Simulation summary

Q: What does GGA-PBEsol give for Pt_n (n = 4) on bare rutile-phase TiO2(110) (lowest form found, unreacted with the surface) (remark: the same calculation in r2SCAN+rVV10 missed its lab check; the program warned about an electronic state; depends on the slab's thickness)?
A: The E_bind per atom, free-atom reference (positive = stable) is 4.37 eV.

Q: What does r2SCAN+rVV10 give for a 4-atom In cluster on α-cristobalite SiO2(101) with 2.4 OSiMe3 and 2.4 OH per nm² (lowest form found, unreacted with the surface) (remark: this method missed its lab check; may include a change of the surface itself; an atom lies within the surface)?
A: The E_bind per atom, free-atom reference (positive = stable) is 1.44 eV and the binding energy relative to separate adsorbed clusters of 2 and 2 atoms (positive if bound) is 1.85 eV.

Q: What does r2SCAN+rVV10 give for a 4-atom Co cluster on bare IrO2(110) (lowest form found, unreacted with the surface) (remark: this method missed its lab check; the thin slab distorts)?
A: The E_bind per atom, free-atom reference (positive = stable) is 4.49 eV and the binding energy relative to separate adsorbed clusters of 2 and 2 atoms (positive if bound) is 0.64 eV.

Task: estimate the rev-vdW-DF2 result for a cluster of 4 tin atoms on a (0001)-oriented 4H-SiC substrate passivated with one H per uppermost Si atom (lowest form found, unreacted with the surface) (remark: the same calculation in r2SCAN+rVV10 missed its lab check; the program warned about an electronic state; a cluster changed between flat and heaped in this method).
Answer: E_bind per atom, free-atom reference (positive = stable) 2.43 eV